With DFT (LDA), we obtain for Zn incorporated on the Al sublattice (ZnAl) (site 1 of 3) in monoclinic ordered Ga₀.₂₅Al₀.₇₅Sb [Cc] (1-in-12 replacement) a ΔE_sub of 0.67 eV.

Calculations on Sb incorporated on the Se sublattice (SbSe) (3-fold site) in monoclinic Bi₂Se₃O₁₀ [C2/c] (1-in-6 replacement) with DFT-HSE06 yield a ΔE_sub of 0.00 eV.

With DFT-HSE06, we obtain for Ga substituting for Zn (site 1 of 2) in Au10Zn2Bi [P-1] (1 in 4) a ΔE_sub of 0.03 eV.

Calculations on Nb incorporated on the Ta sublattice (NbTa) in monoclinic ZrTaIr₂Si₂ [P2₁/m] (1-in-4 replacement) with OFR2 (remark: doubtful: it includes the strain energy of another functional's geometry) yield a ΔE_sub of -0.21 eV.

With PET-OMAD-S (machine-learned potential), we obtain for Mo incorporated on the Nb sublattice (Mo_Nb) (site 1 of 3) in trigonal Nb₃V₂C₂N₃ [P3m1] (1-in-12 replacement) a ΔE_sub of 0.22 eV.

Calculations on Pt substituting for Ni (site 1 of 3) in Mg3Ni5O8 [R-3m] (1 in 10) with DFT-PBEsol (remark: not the ground state; doubtful: the cells may be in different spin or electronic states, so their differences needn't come from the stated change) yield a ΔE_sub of 2.81 eV.

With DFT-PBEsol, we obtain for Zn incorporated on the Sn sublattice (ZnSn) (next to 3 Cu and 3 Ni) in trigonal Ni₂AuCuSn₄ [P3̄m1] (1-in-16 replacement) a ΔE_sub of 0.80 eV.

Calculations on Bi incorporated on the Zn sublattice (BiZn) in zinc gallium oxide spinel (1-in-4 replacement) with DFT-PBEsol yield a ΔE_sub of 3.88 eV.

With DFT-PBEsol, we obtain for C incorporated on the N sublattice (CN) (site 4 of 4) in rhombohedral In₂Ga₃AlN₆ [R3] (1-in-12 replacement) a ΔE_sub of 3.56 eV.

With rVV10, we obtain for Ni substituting for Ga in β-GaSe [P63/mmc] (1 in 16) a ΔE_sub of 1.56 eV.

Calculations on P incorporated on the C sublattice (PC) in trigonal TaMoCN [P3̄m1] (1-in-8 replacement) with MACE-MPA-0 (machine-learned potential) yield a ΔE_sub of -0.08 eV.

Calculations on Nb incorporated on the Hf sublattice (NbHf) (site 1 of 2) in trigonal Hf₂Ti₂S₅Se₃ [P3m1] (1-in-8 replacement) with DFT-PBEsol (remark: doubtful: it includes the strain energy of another functional's geometry) yield a ΔE_sub of 1.59 eV.

With rVV10, we obtain for Cl incorporated on the S sublattice (ClS) in triclinic InHS [P1̄] (1-in-8 replacement) a ΔE_sub of 0.39 eV.

With MS2, we obtain for Si incorporated on the Ga sublattice (SiGa) (site 6 of 6) in monoclinic Ga₃PAsSb [Pm] (1-in-12 replacement) (remark: doubtful: it includes the strain energy of another functional's geometry) a ΔE_sub of 1.41 eV.

With PET-OMat-S (machine-learned potential), we obtain for Te substituting for S in Ag2Al2SSe3 [C2] (1 in 4) a ΔE_sub of 0.97 eV.

Calculations on As incorporated on the P sublattice (AsP) in CrVO4-type aluminium orthophosphate (1-in-8 replacement) with vdW-DF2 (remark: doubtful: it includes the strain energy of another functional's geometry) yield a ΔE_sub of 4.31 eV.

With vdW-DF-cx, we obtain for As incorporated on the Ni sublattice (AsNi) (11-fold site) in hexagonal dinickel germanide [P6₃/mmc] (1-in-24 replacement) (remark: doubtful: it includes the strain energy of another functional's geometry) a ΔE_sub of 2.55 eV.

Calculations on Hg incorporated on the Ga sublattice (HgGa) in monoclinic Sc₂Ag₃Ga₂ [C2/m] (1-in-8 replacement) with DFT (LDA) (remark: doubtful: it includes the strain energy of another functional's geometry) yield a ΔE_sub of 0.68 eV.

Calculations on Hg incorporated on the Ga sublattice (HgGa) in monoclinic Cu₂Ga₂S₃Te [C2] (1-in-8 replacement) with r2SCAN+rVV10 (remark: doubtful: it includes the strain energy of another functional's geometry) yield a ΔE_sub of 1.63 eV.

With rMS-RPBEl, we obtain for Se incorporated on the P sublattice (SeP) (site 2 of 3) in rhombohedral Ga₄NP₃ [R3m] (1-in-12 replacement) (remark: doubtful: it includes the strain energy of another functional's geometry) a ΔE_sub of 0.06 eV.

With r2SCAN+rVV10, we obtain for Te incorporated on the P sublattice (TeP) in rhombohedral AsP [R3̄m] (1-in-26 replacement) a ΔE_sub of 1.40 eV.

With DFT-PBEsol, we obtain for S incorporated on the As sublattice (SAs) (site 2 of 6) in monoclinic In₆GaPAs₆ [Cm] (1-in-18 replacement) (remark: doubtful) a ΔE_sub of -0.35 eV.

With r2SCAN+rVV10, we obtain for P incorporated on the Te sublattice (PTe) in monoclinic Cs₂PbTe₂ [C2/c] (1-in-12 replacement) a ΔE_sub of 2.08 eV.

With SevenNet-0 (machine-learned potential), we obtain for Li substituting for Pd (site 6 of 7) in Pd13B2 [P-1] (1 in 26) a ΔE_sub of -0.72 eV.